DFT results

| Formula | Case | Method | Remark | Result |
|---|---|---|---|---|
| Cl interstitial in amorphous In-Zn-O (In:Zn = 1:1) | site optimized at q = -1 to chloride, Cl bound to Zn, In and In neighbors at 2.56, 2.62 and 2.80 Å respectively, ε_F at the CBM, Cl chemical potential from ½Cl2 | DFT-r2SCAN | a learned potential made the glass; not checked against measurements; one site in one model; includes a lasting rearrangement of the glass | E_form, charge state -1 -0.40 eV |
| Al-terminated γ-TiAl(110) surface with adsorbed Al(CH3CH(CH2)CH3)3F | - | rev-vdW-DF2 | this method missed its lab check | formation energy (reference phases: Al(s), CH4(g), HF(g), H2(g)) 4.61 eV |
| N on O's site in amorphous In-Ga-Zn oxide (In:Ga:Zn = 4:2:3) | at an O site originally bonded to Ga at 1.85 Å, Zn at 1.87 Å, In at 2.14 Å, Fermi level at the conduction band minimum, against ½N2 and ½O2 | HSE06 (relaxed in HSE06) | a learned potential made the glass; not checked against measurements, and a related check on crystals missed; one site in one model | E_form, charge state +1 5.40 eV; E_form, charge state 0 4.64 eV; E_form, charge state -1 3.96 eV |
| interstitial F in amorphous In-Ga-Zn oxide (In:Ga:Zn = 2:1:3) | at a site where it rests at charge -1 as a fluoride ion, with F bonded to Zn at 1.99 Å, Zn at 2.00 Å, Zn at 2.34 Å, Zn at 2.36 Å, Fermi level at the conduction band minimum, against ½F2 | DFT-HSE06 | a learned potential made the glass; not checked against measurements; one site in one model; includes a lasting rearrangement of the glass | E_form, charge state -1 -2.73 eV |
| HCOO(ads) on Ru(0001) with an initial EtCp coverage of 1.3 per nm² | surface cell area 1.59 nm² | optB88-vdW//rev-vdW-DF2 | the same calculation in rev-vdW-DF2 missed its lab check on clean surfaces | ΔE_form with H2O, CH4 and H2 gases as the energy reference 0.43 eV |
| Ni(CH3CH(CH3)NCHCHNC(CH3)CH3)(iPr-dad) adsorbed on Ni/Si-terminated NiSi(111) | iPr-dad: 1,4-diisopropyl-1,4-diazabutadiene | r2SCAN+rVV10//rev-vdW-DF2 | the same calculation in rev-vdW-DF2 missed its lab check | formation energy (reference phases: Ni(s), CH4(g), NH3(g), H2(g)) 13.71 eV |
| interstitial H near the interface of h-BN on monolayer MoS2 | 0.5 Å into the h-BN from interface 1, bonded to 1 N at charge +1, bonded to 1 S at charge -1, Fermi level at the VBM of monolayer MoS2, against H2 molecules | r2SCAN+rVV10 | one site in one model; not converged with the cell's size; not checked against measurements | E_form(q = +1) -0.38 eV |
| H_i at the SiO2/GaN interface for both polarities of GaN | 0.1 Å into the amorphous SiO2 from interface 2, the N face, (000-1), of GaN against SiO2, bonded to 1 N at charge +1, bonded to 1 Si at charge -1, Fermi level at the VBM of GaN, against H2 molecules | HISS | one site in one model; not checked against measurements | E_form(q = +1) -3.16 eV; E_form(q = -1) 4.36 eV |
| O vacancy near an interface of the HfO2/SiO2/Si(001) stack | 1.3 Å into the amorphous SiO2 from interface 4, the lower (001) face of Si against SiO2, at a site bonded to 2 Si, Fermi level at the VBM of Si, against O2 molecules | DFT-HSE06 | one site in one model; not checked against measurements | E_form(q = +2) 6.40 eV; E_form(q = +1) 6.59 eV; E_form(q = 0) 5.59 eV |
| adsorbed CCCHCO on W(110) | - | optB88-vdW//rev-vdW-DF2 | the same calculation in rev-vdW-DF2 missed its lab check | ΔE_form with CH4, H2O and H2 gases as the energy reference 3.17 eV |
| fluorine-on-oxygen substitutional defect in InGaZnO4 (amorphous, low density, 5.24 g/cm³) | O site, d(O–Ga) = 1.81, 1.86 Å and d(O–Zn) = 2.00 Å in the pristine structure, E_F = E_CBM, chemical potentials from ½F2 and ½O2 | DD-PBE0 | a learned potential made the glass; not checked against measurements; one site in one model | E_form, charge state +1 -0.52 eV; E_form, charge state -1 -0.34 eV |
| Si-terminated C49-TiSi2(021) slab (cell edges a < c < b) with adsorbed Ti(CH3)2 | - | RPBE//rev-vdW-DF2 | the same calculation in rev-vdW-DF2 missed its lab check; a bond is so stretched that an adsorbate may be little more than its pieces | ΔE_f (vs. Ti(s), CH4(g), H2(g)) 0.78 eV |
| vacant Si site near the SiO2/4H-SiC interface, SiO2 on both polar faces | 0.7 Å into the 4H-SiC from interface 1, the Si face, (0001), of 4H-SiC against SiO2, at a site bonded to 3 C + 1 O, Fermi level at the VBM of 4H-SiC, against Si | HISS | one site in one model; the defect moves or rebonds away from this site; includes a wider rearrangement of the stack; not checked against measurements | E_form(q = +2) 3.57 eV; E_form(q = +1) 4.95 eV; E_form(q = 0) 7.64 eV |
| N on O's site in amorphous In-Ga-Zn oxide (In:Ga:Zn = 1:4:1) | at an O site originally bonded to Zn at 1.96 Å, Zn at 1.98 Å, Ga at 2.02 Å, In at 2.17 Å, Fermi level at the conduction band minimum, against ½N2 and ½O2 | DFT-r2SCAN | a learned potential made the glass; not checked against measurements, and a related check on crystals missed; one site in one model; includes a lasting rearrangement of the glass | E_form, charge state +1 5.31 eV |
| cyclo[C(CH2CH3)(SiCl)CHCHCHCH] adsorbate on the Si-terminated (111) surface of CoSi2 | - | r2SCAN+rVV10//rev-vdW-DF2 | the same calculation in rev-vdW-DF2 missed its lab check | formation energy (gas-phase reference states: CH4, SiH4, HCl, H2) 5.67 eV |
| atomic Ta adsorbed on N-terminated ε-TaN(10-11) | - | RPBE//rev-vdW-DF2 | the same calculation in rev-vdW-DF2 missed its lab check | E_form relative to bulk Ta 1.72 eV |